Q: What does ωB97X-D3(BJ) give for gaseous TiF4(py) (name: tetrafluoro(pyridine)titanium)?
A: The shortest Ti-F distance (center to ligand) is 1.764 Å, the longest Ti-F distance (center to ligand) is 1.775 Å, the Ti-N distance is 2.301 Å, the smallest F-Ti-F angle is 97 degrees, the largest F-Ti-F angle is 121 degrees and the smallest F-Ti-N angle is 82 degrees.